Calculated properties

| Crystal | System | Functional | Remark | Result |
|---|---|---|---|---|
| loss of one Cl atom from adsorbed SiCl₂I₂ to the surface, forming SiClI₂* and Cl*, on Si-terminated NbSi₂(101̄2) | - | harmonic transition-state theory on RPBE//rev-vdW-DF2 | only an estimate, as no saddle converged; the reactant is unbound in this method, so this means little | log10(k_f/s⁻¹) at 200 °C 9.4; log10(k_f/s⁻¹) at 300 °C 9.9; log10(k_f/s⁻¹) at 400 °C 10.3 |
| dissociation of CHNH₂* into CHNH* and H* on Si-terminated hexagonal MoSi₂(101̄1) | - | harmonic transition-state theory on r2SCAN+rVV10//rev-vdW-DF2 | the same calculation in rev-vdW-DF2 missed its lab check on barriers | log10(k_f/s⁻¹) at 200 °C 4.4; log10(k_f/s⁻¹) at 300 °C 5.9; log10(k_f/s⁻¹) at 400 °C 7.0; log₁₀(k_−1/s⁻¹), reverse step, per site with θ = 1 for each reacting adsorbate, T = 300 °C -0.9 |
| reaction Zr(cyclo[CCHCHCHCH])* → Zr* + cyclo[CCHCHCHCH]* on Si-terminated ZrSi2(021) (axes c < a < b) | - | harmonic transition-state theory on RPBE//rev-vdW-DF2 | - | log10(k_f/s⁻¹) at 200 °C -9.3; log10(k_f/s⁻¹) at 300 °C -5.3; log10(k_f/s⁻¹) at 400 °C -2.5; log₁₀(k_−1/s⁻¹), reverse step, per site with θ = 1 for each reacting adsorbate, T = 300 °C 4.2 |
| reaction IrCp(CO)2* + O* → Ir(cyclo[CCHCHCHCH])(CO)2* + OH* on Ir(111) | - | harmonic transition-state theory on rev-vdW-DF2 | this method missed its lab check on barriers | log10(k_f/s⁻¹) at 200 °C, per site at unit coverages 0.9; log10(k_f/s⁻¹) at 300 °C, per site at unit coverages 3.2; log10(k_f/s⁻¹) at 400 °C, per site at unit coverages 4.8; log₁₀(k_−1/s⁻¹), reverse step, per site with θ = 1 for each reacting adsorbate, T = 300 °C 1.8 |
| the reaction Mo(NH3)Cl4* → Mo(NH2)Cl4* + H* on Mo/N-terminated β-Mo2N(001) | - | harmonic transition-state theory on r2SCAN+rVV10//rev-vdW-DF2 | the same calculation in rev-vdW-DF2 missed its lab check on barriers; may include the slab's own magnetism | log10(k_f/s⁻¹) at 200 °C -0.9; log10(k_f/s⁻¹) at 300 °C 1.4; log10(k_f/s⁻¹) at 400 °C 3.0; log₁₀(k_−1/s⁻¹), reverse step, per site with θ = 1 for each reacting adsorbate, T = 300 °C -0.4 |
| reaction RhCp(CO)2* → Rh(cyclo[CCHCHCHCH])(CO)2* + H* on Rh(111) precovered with 5.1 H per nm² | simulation cell of 1.57 nm² in the surface plane | harmonic transition-state theory on optB88-vdW//rev-vdW-DF2 | the same calculation in rev-vdW-DF2 missed its lab check on clean surfaces' barriers; may be too fast, as any rise to the separated fragments isn't counted | log10(k_f/s⁻¹) at 200 °C 5.6; log10(k_f/s⁻¹) at 300 °C 6.8; log10(k_f/s⁻¹) at 400 °C 7.6; log10 of the unblocked reaction probability per gas-surface encounter at 300 °C (no blocking by the layer) 0.0 |
| SiHCl* → SiH* + Cl* on W(110) | - | harmonic transition-state theory on optB88-vdW//rev-vdW-DF2 | the same calculation in rev-vdW-DF2 missed its lab check on barriers | log10(k_f/s⁻¹) at 200 °C 7.4; log10(k_f/s⁻¹) at 300 °C 8.2; log10(k_f/s⁻¹) at 400 °C 8.8; log₁₀(k_−1/s⁻¹), reverse step, per site with θ = 1 for each reacting adsorbate, T = 300 °C 1.6 |
| dissociation of adsorbed SiH₄ into adsorbed SiH₃ and H on the Co/Si-terminated CoSi(100) surface | - | harmonic transition-state theory on optB88-vdW//rev-vdW-DF2 | the same calculation in rev-vdW-DF2 missed its lab check on barriers; the saddle has no imaginary mode on a rigid slab; it probably has a faster way to split; the saddle is mainly another motion than the bond's breaking | log10(k_f/s⁻¹) at 200 °C 12.2; log10(k_f/s⁻¹) at 300 °C 12.3; log10(k_f/s⁻¹) at 400 °C 12.4; log₁₀(k_−1/s⁻¹), reverse step, per site with θ = 1 for each reacting adsorbate, T = 300 °C 10.0; log10 of the fraction of gas-phase collisions with the surface that lead to reaction at 300 °C 0.0 |
| AlH₃Cl* → AlH₂Cl* + H* on Mo(110) | - | harmonic transition-state theory on r2SCAN+rVV10//rev-vdW-DF2 | the same calculation in rev-vdW-DF2 missed its lab check on barriers; a bond is so stretched that an adsorbate may be little more than its pieces; the program warned about an electronic state; the barrier may be too low, as DFT didn't follow the whole path | log10(k_f/s⁻¹) at 200 °C 8.4; log10(k_f/s⁻¹) at 300 °C 9.2; log10(k_f/s⁻¹) at 400 °C 9.8 |
| the reaction SiFI2* → SiI2* + F* on Si-terminated Mo3Si(110) | - | harmonic transition-state theory on optB88-vdW//rev-vdW-DF2 | the same calculation in rev-vdW-DF2 missed its lab check on barriers | log10(k_f/s⁻¹) at 200 °C 1.2; log10(k_f/s⁻¹) at 300 °C 3.2; log10(k_f/s⁻¹) at 400 °C 4.6; log₁₀(k_−1/s⁻¹), reverse step, per site with θ = 1 for each reacting adsorbate, T = 300 °C 5.9 |
| CHC* dissociation to C2* + H* on Ni-terminated δ-Ni₂Si(100) (cell axes ordered b < a < c) | - | harmonic transition-state theory on r2SCAN+rVV10//rev-vdW-DF2 | the same calculation in rev-vdW-DF2 missed its lab check on barriers | log10(k_f/s⁻¹) at 200 °C 4.9; log10(k_f/s⁻¹) at 300 °C 6.2; log10(k_f/s⁻¹) at 400 °C 7.1; log₁₀(k_−1/s⁻¹), reverse step, per site with θ = 1 for each reacting adsorbate, T = 300 °C 8.4 |
| loss of one H atom from adsorbed SiH₃Br to the surface, forming SiH₂Br* and H*, on Si-terminated WSi₂(112) in the tetragonal phase | - | harmonic transition-state theory on optB88-vdW//rev-vdW-DF2 | the same calculation in rev-vdW-DF2 missed its lab check on barriers | log10(k_f/s⁻¹) at 200 °C 5.9; log10(k_f/s⁻¹) at 300 °C 6.9; log10(k_f/s⁻¹) at 400 °C 7.5; log₁₀(k_−1/s⁻¹), reverse step, per site with θ = 1 for each reacting adsorbate, T = 300 °C -2.7; log10 of the fraction of gas-phase collisions with the surface that lead to reaction at 300 °C -4.8 |
| breakdown of CHCC already adsorbed on ruthenium (101̄5) into CH* and C2* | - | harmonic transition-state theory on RPBE//rev-vdW-DF2 | - | log10(k_f/s⁻¹) at 200 °C 0.7; log10(k_f/s⁻¹) at 300 °C 2.9; log10(k_f/s⁻¹) at 400 °C 4.4; log₁₀(k_−1/s⁻¹), reverse step, per site with θ = 1 for each reacting adsorbate, T = 300 °C -1.5 |
| CH₃CHCH₂* → CH₃CHCH* + H* on C49 TiSi₂(021) (Si-terminated, a < c < b setting) | - | harmonic transition-state theory on r2SCAN+rVV10//rev-vdW-DF2 | the same calculation in rev-vdW-DF2 missed its lab check on barriers; the barrier may be too low, as DFT didn't follow the whole path | log10(k_f/s⁻¹) at 200 °C 4.2; log10(k_f/s⁻¹) at 300 °C 5.7; log10(k_f/s⁻¹) at 400 °C 6.8; log₁₀(k_−1/s⁻¹), reverse step, per site with θ = 1 for each reacting adsorbate, T = 300 °C 2.9; log10 of the fraction of gas-phase collisions with the surface that lead to reaction at 300 °C -0.9 |
| loss of one I atom from adsorbed SiCl₃I to the surface, forming SiCl₃* and I*, on Si-terminated CoSi₂(111) | - | harmonic transition-state theory on optB88-vdW//rev-vdW-DF2 | the same calculation in rev-vdW-DF2 missed its lab check on barriers | log10(k_f/s⁻¹) at 200 °C 6.6; log10(k_f/s⁻¹) at 300 °C 7.7; log10(k_f/s⁻¹) at 400 °C 8.4; log₁₀(k_−1/s⁻¹), reverse step, per site with θ = 1 for each reacting adsorbate, T = 300 °C -3.2; log10 of the fraction of gas-phase collisions with the surface that lead to reaction at 300 °C -4.2 |
| the reaction RuCl2(CO)2* → RuCl(CO)2* + Cl* on Ru/Si-terminated CsCl-type RuSi(110) | - | harmonic transition-state theory on r2SCAN+rVV10//rev-vdW-DF2 | the same calculation in rev-vdW-DF2 missed its lab check on barriers; the saddle has no imaginary mode on a rigid slab | log10(k_f/s⁻¹) at 200 °C 5.0; log10(k_f/s⁻¹) at 300 °C 6.5; log10(k_f/s⁻¹) at 400 °C 7.5; log₁₀(k_−1/s⁻¹), reverse step, per site with θ = 1 for each reacting adsorbate, T = 300 °C 7.1 |